{"compound": "Fe3Co5", "space_group": "R-3m, no. 166", "method": "r²SCAN", "plasma frequency [eV]": 7.00, "rms Fermi velocity [×10⁵ m/s]": 5.36, "resistivity times mean free path [×10⁻¹⁶ Ω m²]": 7.83, "lowest plasma frequency [eV]": 7.00, "highest plasma frequency [eV]": 7.01, "resistivity times mean free path along best axis [×10⁻¹⁶ Ω m²]": 7.68}
{"compound": "Ta3GeB", "space_group": "Cmcm, no. 63", "method": "r²SCAN", "energy of formation [eV per atom]": -0.55}
{"compound": "La2Au2Zn15", "space_group": "R-3m, no. 166", "method": "r²SCAN", "energy of formation [eV per atom]": -0.34}
{"compound": "YB", "space_group": "R-3m, no. 166", "method": "r²SCAN+rVV10", "permittivity at 633 nm (ε1)": -2.3, "permittivity at 633 nm (ε2)": 10}
{"compound": "TlUO3F", "space_group": "P21/m, no. 11", "method": "HSE", "calculated least direct gap [eV]": 3.64, "calculated band gap with spin-orbit coupling [eV]": 3.25, "calculated least direct gap with spin-orbit coupling [eV]": 3.25}
{"compound": "TlIn2F7", "space_group": "Cmmm", "method": "r²SCAN", "mean Bader charge (Tl) [e]": 0.92, "mean Bader charge (In) [e]": 2.24, "mean Bader charge (F) [e]": -0.77}
{"compound": "BaCoCr2O8", "space_group": "C2/m, no. 12", "method": "r²SCAN+U", "mean Bader basin volume (Ba) [Å³]": 23.9, "mean Bader basin volume (Co) [Å³]": 8.8, "mean Bader basin volume (Cr) [Å³]": 7.2, "mean Bader basin volume (O) [Å³]": 16.4}
{"compound": "Cd(OH)Cl", "space_group": "P63mc, no. 186", "method": "r²SCAN+rVV10", "bulk over shear modulus": 2.74, "longitudinal sound speed [km/s]": 4.04, "transverse sound speed [km/s]": 2.00, "mean sound speed [km/s]": 2.25, "Debye temperature [K]": 273, "minimum lattice thermal conductivity [W/(m K)]": 0.74}
{"compound": "Ni12SiB5", "space_group": "Immm, no. 71", "method": "r²SCAN", "remark": "metallic, and in good metals electrons carry most of the heat", "bulk over shear modulus": 2.59, "longitudinal sound speed [km/s]": 6.86, "transverse sound speed [km/s]": 3.46, "mean sound speed [km/s]": 3.88, "Debye temperature [K]": 555, "minimum lattice thermal conductivity [W/(m K)]": 1.8}
{"compound": "beta′-MoO3", "observed": "MoO3 (α, orthorhombic): band gap 3.0 eV (bulk, approximate value)", "method": "GW (G0W0 from r²SCAN)", "calculated band gap [eV]": 3.08}
{"compound": "Pt4Zn3In", "space_group": "I4/mmm, no. 139", "method": "r²SCAN", "nearest neighbours (Pt–Zn) [Å]": 2.66, "nearest neighbours (Pt–In) [Å]": 2.78}
{"compound": "Sc2RuSi2", "space_group": "P4/mbm", "method": "r²SCAN", "states at the Fermi level [per eV per atom]": 0.46}